DFT results

formula  functional  remark  result
trigonal SnSe2(0001)/orthorhombic GeSe(100) stack  r2SCAN+rVV10 with HSE06 band edges  -  valence offset (film less substrate) -0.87 eV; conduction offset (film less substrate) -0.93 eV
TiTe2/monolayer ZrS2 junction  r2SCAN+rVV10 with HSE06 band edges  this method failed a lab check: a barrier's change between two contacts, against spectra  electron barrier 0.284 eV; hole barrier 1.702 eV
largely disordered MgPt gate electrode on a-Al2O3, with 4.5 O/nm² at the interface  DFT-r2SCAN  a learned potential made the glass; this method failed its lab check  effective work function 4.543 eV
IrSi/Si(001) interface, with In segregated at the interface  DFT-r2SCAN  -  interface energy 1.24 J/m²
GaN/a-Sc0.6Ta0.4O1.9 interface  dielectric-dependent PBE0  a learned potential made the glass  calculated insulator gap 5.772 eV
cubic CsPbF3(100) covered by orthorhombic V3B4(001)  r2SCAN+rVV10  this method failed a lab check: work of separation  work of separation 1.49 J/m²
cubic AlAs(111)A/cubic CdS(111)B stack, coincidence cell 3  r2SCAN+rVV10 with HSE06 band edges  not checked against measurements  valence offset (film less substrate) 0.71 eV; conduction offset (film less substrate) 0.58 eV
Pd/ZnTe(110) interface  DFT-r2SCAN  -  interface energy -0.06 J/m²
Ni2B on AlGaSb2(001)  DFT-r2SCAN  -  interface energy 0.75 J/m²
L12 ThRh3(100)/cubic SrO(100) contact  r2SCAN+rVV10 with HSE06 band edges  this method failed a lab check: a barrier's change between two metals on one substrate  electron barrier 2.12 eV; hole barrier 2.65 eV
cubic TaN(100)/trigonal HfS2(0001) contact  r2SCAN+rVV10 with HSE06 band edges  this method failed a lab check: a barrier's change between two metals on one substrate  electron barrier 0.21 eV; hole barrier 1.63 eV
I4/m Nb4N5(100) on P42/mnm GeO2(100)  r2SCAN+rVV10 with HSE06 band edges  this method failed a lab check: a barrier's change between two metals on one substrate  electron barrier -0.32 eV; hole barrier 4.07 eV
cubic BaTe(100) covered by tetragonal WSi2(001)  r2SCAN+rVV10  this method failed a lab check: work of separation  work of separation 0.89 J/m²
Au(111)–Y2SiO5(001) interface  r2SCAN+rVV10  this method failed a lab check: a work of adhesion's change between two substrates  work of separation 0.76 J/m²; work of adhesion (at most twice the metal's surface energy) 0.76 J/m²; contact angle 112 degrees
TiSb/4H-SiC(0001) interface  DFT-r2SCAN  -  interface energy 1.51 J/m²
Pmmn TaNi3(001) on P63/mmc BN(0001)  r2SCAN+rVV10 with HSE06 band edges  this method failed a lab check: a barrier's change between two metals on one substrate  electron barrier 2.64 eV; hole barrier 2.88 eV